DFT results

We ran ωB97X-D3(BJ) on gaseous WCl5(NH2)⁻ (doublet, anion of: amidopentachlorotungsten) and found that its highest Hirshfeld spin population on one Cl atom is 0.07 and its Hirshfeld spin population on the amido ligand is 0.02. When the etch step *Co + *Br → CoBr(g) (the Co is an adatom, and takes Br from the terrace) on Co(0001) with 1.2 Br per nm² on its terrace (0.84 nm² cell) is calculated with RPBE//r²SCAN+rVV10 (remark: not checked against measurements; the open-shell product is less sure; the product is barely a minimum), the desorption energy of the gaseous product is 2.66 eV. When HF-induced splitting of GeH3-SnH3 (GeSn model cluster) at its Ge–Sn bond under aqueous conditions (3 further explicit waters, etchant at 1 mol/L, direct path with no adduct) is calculated with DLPNO-CCSD(T)/CBS//B3LYP-D4 plus ωB97M-V/SMD solvation (remark: this method missed its lab check; the change with temperature is unreliable), the log10 of the Eyring rate per bond in s⁻¹ (80 °C, 1 mol/L of etchant) is -11.9. We ran r²SCAN+rVV10 on cation-codoped polar orthorhombic ZrO2 containing La (6.25% of cation sites) and Nb (6.25% of cation sites) ((001) film at -2% biaxial strain, one quasi-random Zr28La2Nb2O64 cell) and found that its mean Born effective charge of La is 4.39 e, its mean Born effective charge of Zr is 5.41 e, its mean Born effective charge of Nb is 6.29 e and its mean Born effective charge of O is -2.70 e. We ran DD-r²SCAN on interstitial oxygen next to a substitutional aluminum dopant in diamond cubic silicon in Fd-3m (in its lowest form at each charge) and found that its relaxation volume (charge +1, Fermi level at the valence band top) is 8.7 Å³, its relaxation volume (charge +1, Fermi level at the conduction band bottom) is 6.0 Å³, its slope of the formation energy with tensile biaxial strain in the (001) plane (charge +1, Fermi level at the valence band top, minimum over orientations) is -142 meV/%, its slope of the formation energy with tensile biaxial strain in the (001) plane (charge +1, Fermi level at the valence band top, maximum over orientations) is 80 meV/%, its slope of the formation energy with tensile strain under uniaxial stress along [110] (charge +1, Fermi level at the valence band top, minimum over orientations) is -71 meV/% and its slope of the formation energy with tensile strain under uniaxial stress along [110] (charge +1, Fermi level at the valence band top, maximum over orientations) is 146 meV/%. When the aqueous equilibrium [In(C2O4)(H2O)4]⁺ ⇌ [In(C2O4)(OH)(H2O)3] + H⁺ (ligand, in any protonation state: oxalate) is calculated with ωB97M-V/SMD//B3LYP-D4 with 12 explicit outer waters (remark: this method missed its lab check; the method's mean absolute error on like measurements is 1.6 log units; a structure keeps a stray imaginary mode), the pKa at 25 °C is 4.3 and the standard Gibbs energy of reaction at 25 °C is 24.5 kJ/mol. When CH2CHCHCH2O* + O* → CH2CHCCH2O* + OH* on Ru(10-15) is calculated with rev-vdW-DF2, the C-H distance in the transition state (breaking bond) is 1.41 Å, the H-O distance in the transition state (forming bond) is 1.23 Å, the magnitude of the transition state's imaginary frequency (rigid slab) is 1392 cm-1, the net Bader charge on the adsorbate in the transition state is -1.53 e and the zero-point correction to the forward barrier is -0.21 eV. When the bond-breaking step HCOOH* → CHOH* + O* on fluorine-precovered molybdenum (110), 10.7 F nm⁻² (1.12 nm² cell) is calculated with harmonic transition-state theory on optB88-vdW//rev-vdW-DF2 (remark: the same calculation in rev-vdW-DF2 missed its lab check on clean surfaces' barriers; the layer rearranges into a higher form than its reference, and a lower one may exist; the layer has a lower arrangement that the search missed; the barrier may be far too high, as the top wasn't joined to the reactant; no saddle, as the path falls straight to the products), the log10 of the forward rate constant in s⁻¹ (200 °C) is 8.3, the log10 of the forward rate constant in s⁻¹ (300 °C) is 9.1, the log10 of the forward rate constant in s⁻¹ (400 °C) is 9.7 and the log10 of the backward rate constant in s⁻¹ (300 °C, per site at unit coverages) is -0.8.